Calculated properties

A sheet of GeCrTe3 (+1.6% biaxial strain in its plane) was studied in GGA-PBEsol, where its EA equals 4.69 eV. A sheet of mercurous tungstate (Hg2WO4) was studied in AM05, where its EA equals 3.93 eV. A sheet of PbO was studied in r²SCAN, where its EA equals 1.83 eV. A sheet of CuTe2I was studied in HSE, where its EA equals 4.00 eV. Within GGA-PBE, a sheet of tin monoxide (SnO) (strained -0.5% along both in-plane axes) is found to have an EA of 2.79 eV. Within GGA-PBEsol, a sheet of SnPtS2Se2 (uniaxial strain of +2% in the sheet plane, transverse to the shortest primitive vector, no Poisson relaxation) (remark: doubtful) is found to have an EA of 4.57 eV. Within GGA-PBE, a sheet of BiSbSTe2 (strained +1% along both in-plane axes) is found to have an EA of 4.58 eV. A sheet of Bi2Te3 was studied in HSE06@PBE, where its EA equals 4.34 eV. Within TPSS, a sheet of tin disulfide (SnS2) (strained +2% along both in-plane axes) is found to have an EA of 5.29 eV. A sheet of vanadium ditelluride (VTe2) was studied in GGA-PBE, where its EA equals 4.85 eV. A sheet of GeSb2Te4 was studied in MS2 (remark: doubtful), where its EA equals 4.67 eV. Within r²SCAN, a sheet of NiClBr (remark: doubtful) is found to have an EA of 4.54 eV. A sheet of BiSbSe3 was studied in LDA, where its EA equals 5.23 eV. Within GGA-PBE, a sheet of CaSn3O4 (cell parameters taken from PbSn3O4) (remark: doubtful) is found to have an EA of 3.47 eV. Within HSE06@PBE, a sheet of ordered SnS0.5Se1.5 (remark: doubtful) is found to have an EA of 4.98 eV. Within GGA-PBEsol, a sheet of SnPtS4 is found to have an EA of 4.84 eV.